Computed values

At the PBEsol+SOC level, ordered MnSe0.125Te0.875 (P3m1, trigonal) (remark: not the ground state) shows a density of states within about 0.4 eV of the Fermi level of 0.776 states/eV per atom, a largest spin moment on one atom of 4.393 μB and a largest orbital moment on one atom, in size of 0.024 μB.